Calculated properties

## TaRhCuGa (space group F-43m, no. 216)
SevenNet-l3i5+D3(BJ) (machine-learned potential) results
lowest optical phonon at the zone centre (negative if imaginary): 124.9 cm⁻¹

## Co2Ag (space group P-3m1, no. 164)
MACE-MPA-0 (machine-learned potential) results
lowest optical phonon at the zone centre (negative if imaginary): 38.76 cm⁻¹

## Zn2GaPN4 (space group I-4)
PBEsol results
lowest optical phonon at the zone centre (negative if imaginary): 169.1 cm⁻¹

## Zr2PdGe2 (space group P4/mbm)
SevenNet-l3i5 (machine-learned potential) results
lowest optical phonon at the zone centre (negative if imaginary): 40.51 cm⁻¹

## Ba2CN2Br2 (space group C2/m, no. 12)
PBEsol results
lowest optical phonon at the zone centre (negative if imaginary): 61.02 cm⁻¹

## MnMoP2 (space group P63/mmc, no. 194)
r2SCAN results
remark: doubtful
lowest optical phonon at the zone centre (negative if imaginary): 125.7 cm⁻¹

## CsTlCu2Cl4 (space group I222, no. 23)
PET-OMAD-S+D3(BJ) (machine-learned potential) results
remark: doubtful: it relaxed to a cell whose proportions differ from the given one's by over 8%
lowest optical phonon at the zone centre (negative if imaginary): 18.87 cm⁻¹

## Zr2Rh2In (space group P4/mbm, no. 127)
PET-OMat-S (machine-learned potential) results
lowest optical phonon at the zone centre (negative if imaginary): 55.47 cm⁻¹

## Mn2FeCo (space group R3m, no. 160)
MACE-MPA-0 (machine-learned potential) results
lowest optical phonon at the zone centre (negative if imaginary): 63.98 cm⁻¹

## Sn2NiF6 (space group P-3, no. 147)
SevenNet-0 (machine-learned potential) results
remark: doubtful: it relaxed to a cell whose proportions differ from the given one's by over 8%
lowest optical phonon at the zone centre (negative if imaginary): 77.15 cm⁻¹

## CoNiInSb (space group P21, no. 4)
MACE-MPA-0 (machine-learned potential) results
lowest optical phonon at the zone centre (negative if imaginary): 70.48 cm⁻¹

## ordered IrIn0.5Ga0.5 (space group P4/mmm, no. 123)
MACE-MPA-0 (machine-learned potential) results
lowest optical phonon at the zone centre (negative if imaginary): 57.22 cm⁻¹

## SrRh2Sn2 (space group I4/mmm, no. 139)
PBEsol results
lowest optical phonon at the zone centre (negative if imaginary): 89.62 cm⁻¹

## Y3Sc2InN6 (space group Cmmm)
SevenNet-0 (machine-learned potential) results
lowest optical phonon at the zone centre (negative if imaginary): 109.7 cm⁻¹

## Sc5GeSe5 (space group C2/m, no. 12)
PET-OMat-S (machine-learned potential) results
lowest optical phonon at the zone centre (negative if imaginary): 81.86 cm⁻¹

## BaInAlTe4 (space group P4/nbm, no. 125)
SevenNet-l3i5 (machine-learned potential) results
lowest optical phonon at the zone centre (negative if imaginary): 24.34 cm⁻¹